When the ordered PbSe0.4Te0.6 (100) surface [Immm] (film thickness 4.4 Å) is calculated with HSE06 (remark: doubtful: the cells may differ in a second way, such as a distortion that only some of them made, so their differences needn't come from the stated change), the electron affinity χ is 3.30 eV.
We ran r2SCAN+D3(BJ) on a sheet of NbAsSe5 [P21/m] (layer count 1) and found that its cleavage energy Ecl is 0.46 J/m^2.
We ran PBEsol on CsMo3Te3 [P63/m] and found that its min. optical phonon freq. at Γ (imag. as negative) is 38.03 1/cm.
We ran r2SCAN+D3(BJ) on the Li3CuCl4 (11-20) surface [R3m] (film thickness 5.7 Å) and found that its calculated band gap is 3.06 eV.
When an Al_Zn center (next to 4 Te) in Zn5SSe2Te2 [I-4m2] (1 of 15 replaced) is calculated with HSE06 (remark: doubtful: it includes the strain energy of another functional's geometry), the energy of substitution is 1.71 eV.
We ran OFR2 on ordered CdTe0.75Se0.25 [Cm] and found that its volume per atom is 32.6 Å^3/atom.
When a S_As center in Rb2GeAs2 [Ibam] (1 of 12 replaced) is calculated with r2SCAN, the M_tot per cell is 1 μ_B and the largest atomic spin magnetic moment is 0.186 μ_B.
We ran r2SCAN on a neutral V_Mg center in Mg2Rh5NiB2 [P4/mbm] (40-atom host supercell, chemical potentials taken from the elemental phases) and found that its ΔEf is 3.20 eV.
When the RbNbS3 (110) surface [Cmc21] (film thickness 12.2 Å) is calculated with PBEsol, the surface energy γ is 0.10 J/m^2.
When a neutral V_P center in BaThP2O8 [C2/c] (48-atom simulation cell) is calculated with CAM-B3LYP (remark: doubtful), the calculated widest gap in the density of states around EF is 5.718 eV.
When the (010) surface of Na4TlI5 [Immm] (6.6 Å film) is calculated with PBEsol+D3 (remark: doubtful: it includes the strain energy of another functional's geometry), the surface energy γ is 0.21 J/m^2.
We ran LDA on Ag2CuSnTe4 [I-42m] and found that its mean density of states in a window of roughly ±0.4 eV centred on EF is 0.447 states/eV per atom.
We ran r2SCAN+D3(BJ)-ATM on a sheet of ZrSSe [Pmn21] (5-layer) (remark: doubtful) and found that its VBM depth below vacuum is 6.10 eV.
When the zircon-type DyAsO4 (110) surface (film thickness 5.0 Å) is calculated with PBEsol, the magnetization M is 0.83 μB per atom.
We ran HSE06@PBE on the monoclinic AlNbO4 (001) surface (film thickness 6.2 Å) and found that its VBM depth below vacuum is 8.09 eV.
When a neutral V_Sn center (site 2 of 3) in CdSn5Te6 [C2/m] (36-atom host supercell, chemical potentials taken from the elemental phases) is calculated with PBEsol, the ΔEf is 0.93 eV.
When a Bi_Mo center in Mo2GaC MAX phase (1 of 16 replaced) is calculated with AM05, the mean density of states in a window of roughly ±0.4 eV centred on EF is 0.608 states/eV per atom.
When the (001) surface of Ti4In2C [I41/amd] (19.1 Å film) is calculated with BLYP, the work function is 3.68 eV.
We ran HSE06 on a (11-20) film of MgZn2P2 (film thickness ~8 Å, plane indexed on the ordered lattice) and found that its calculated min. direct gap is 1.661 eV.
We ran HSE06 on the Zr4Ru (101) surface [I4/m] (film thickness 12.1 Å) and found that its work function is 3.14 eV.
When Ta2NbW3Mo6 [Immm] is calculated with r2SCAN, the ΔHf is -0.13 eV atom⁻¹.
We ran r2SCAN+rVV10 on a sheet of 2H-WS2 [P63/mmc] (3-layer) and found that its electron band mass is 0.58 m_e.
We ran r2SCAN+SOC on a Sb_Te center (next to 3 Pb and 3 Sn) in MgPb3Sn2Te6 [P-1] (1 of 18 replaced) (remark: doubtful: it includes the strain energy of another functional's geometry) and found that its energy of substitution is 0.95 eV.
When Cs2LiCoC6N6 [Fm-3m] is calculated with r2SCAN, the a is 10.46 Å.
We ran HSE06 on the (001) surface of Rb2CdF4 [I4/mmm] (20.7 Å film) and found that its ⟨dNN⟩ is 2.390 Å, its z_max − z_min of the slab's atomic positions is 18.39 Å and its shortest nearest-neighbor distance is 2.194 Å.
We ran PBEsol on the Mn3C2 (0001) surface [R-3c] (film thickness 4.4 Å) and found that its surface energy γ is 2.88 J/m^2.
When a S_N center in Hf6NO [P-31c] (1 of 4 replaced) is calculated with r2SCAN, the a is 5.587 Å, the c-axis lattice parameter is 10.45 Å, the mean dopant-site bond length (CN = 6) is 2.429 Å and the volume change per atom is 2.400 %.
When a neutral S vacancy (site 1 of 10) in Nb4MoS10 [R3m] (45-atom cell, from the pure elements) is calculated with HSE06+D3(BJ) (remark: doubtful: it includes the strain energy of another functional's geometry), the ΔEf is 2.70 eV.
When the Mn5Fe2Ni3 (110) surface [Cmmm] (film thickness 9.3 Å) is calculated with PBEsol (remark: doubtful), the mean density of states in a window of roughly ±0.2 eV centred on EF is 1.037 states/eV per atom, the spin polarization P close to the Fermi level is 15.63 % and the largest atomic spin magnetic moment is 3.670 μ_B.
We ran PBEsol on a (001) film of MgV5Ru6 (film thickness ~13 Å, {110}-oriented with respect to the parent cubic axes, Fe in place of the outermost Ru) (remark: doubtful) and found that its ⟨dNN⟩ is 2.473 Å, its thickness between the outermost atoms is 10.50 Å and its dNN between a substituted site and the rest of the film is 2.302 Å.
When the Zr2AlC (11-20) surface [R-3m] (film thickness 8.2 Å) is calculated with r2SCAN, the work function is 3.01 eV.
When Ir4As4TeSe3 [R3] is calculated with r2SCAN, the volume per atom is 18.4 Å^3/atom.